Computed values

Crystal, Symmetry, System, Method, Remark, Computed Eg^dir [eV], experiment
Mg3HfTi2N6, C2/m, "(010) surface, 9.2 Å film", HSEsol, -, 2.262, -
CuInSTe, "Cc, no. 9", "(010) surface plane, slab thickness = 12.4 Å", HSE03, -, 1.441, -
FrRbCu2Te2, "Cm, no. 8", -, hybrid DFT (HSE06), -, 1.262, -
BeCdO2, I-42d, "(110) surface, 9.8 Å film", r2SCAN+rVV10, -, 2.263, -
In2Te3, C2/m, "sheet, 1 layer", r2SCAN+D3(BJ), -, 1.128, bulk In2Te3 (F-43m): smallest direct gap = 1.14 eV (298 K)
Rb2AgAuH6, I4/mmm, "(100) surface, 5.8 Å film", DFT (r2SCAN), -, 3.420, -
Pb6STe5, "P-3m1, no. 164", "(10-10) surface plane, slab thickness = 11.7 Å", optPBE-vdW, -, 0.449, -
InGa2P3, "C2, no. 5", "(100) surface plane, slab thickness = 5.9 Å", hybrid DFT (HSE06), -, 1.205, -
Ca2CdBi2, "Cmc21, no. 36", "(100) surface plane, slab thickness = 9.5 Å", PBEsol+D3(BJ), -, 0.352, -
YbHgSn, "P63mc, no. 186", "(11-20) surface plane, slab thickness = 7.2 Å", HSEsol, doubtful, 0.293, -
SbInSeTe2, "R3m, no. 160", "2D sheet, 1L", PBE0@PBE, -, 1.914, -
MgAuBiTe3, P21/m, "(010) surface, 8.8 Å film", HSE12s, -, 1.593, -
AuNbS3, "P21/m, no. 11", "2D sheet, 2-layer-thick film", DFT (LDA), doubtful: the gap is so narrow that the bands may be crossed or inverted, 0.211, -
Cs2TlCl5, "I4mm, no. 107", "(100) surface plane, slab thickness = 15.4 Å", DFT (LDA), -, 2.332, -
Ba2CN2I2, C2/m, "(010) surface, 9.5 Å film", HISS, -, 4.570, -
ordered Rb0.5Li0.5Cl, "P4/nmm, no. 129", -, HSE12s, -, 6.569, -